First-principles data

compound & space group & case & theory & result \\
\hline
Ge$_2$Si$_3$C$_2$ & No. 8 & V$_\text{Ge}^{0}$ (site 3 of 4), 42-site supercell & r²SCAN & density of states N(E) averaged over approximately E$_F$ ± 0.4 eV 0.203 states/eV per atom \\
Ca2Zn7Al & P-4m2 & neutral Ca vacancy, 30-atom cell & r²SCAN & density of states N(E) averaged over approximately E$_F$ ± 0.4 eV 0.470 states/eV per atom \\
BaCu$_2$In & No. 166 & V$_\text{Cu}^{0}$, 32-site supercell & GGA-PBEsol & density of states N(E) averaged over approximately E$_F$ ± 0.4 eV 0.568 states/eV per atom \\
Ca$_3$AuIn$_3$Ge$_2$ & No. 189 & - & r²SCAN & density of states N(E) averaged over approximately E$_F$ ± 0.4 eV 0.199 states/eV per atom \\
TiNb$_6$Ga & No. 38 & Mn$_\text{Ti}$, 1 in every 4 substituted & GGA-PBEsol & density of states N(E) averaged over approximately E$_F$ ± 0.4 eV 1.004 states/eV per atom \\
PtPd$_5$Cu$_6$ & No. 12 & - & GGA-PBEsol & density of states N(E) averaged over approximately E$_F$ ± 0.4 eV 1.178 states/eV per atom \\
FeZnSn$_2$O$_6$ & No. 146 & Ga$_\text{Fe}$, 1 in every 4 substituted & LDA & density of states N(E) averaged over approximately E$_F$ ± 0.4 eV 0.324 states/eV per atom; spin polarisation near the Fermi level -89.98 %; net spin magnetisation per cell 11.84 Bohr magnetons; highest spin magnetic moment among all atomic sites 3.576 Bohr magnetons \\
Sc$_3$NiAu$_2$ & No. 164 & Pt$_\text{Au}$ (site 3 of 3), 25% Pt doping & r²SCAN & density of states N(E) averaged over approximately E$_F$ ± 0.4 eV 0.667 states/eV per atom \\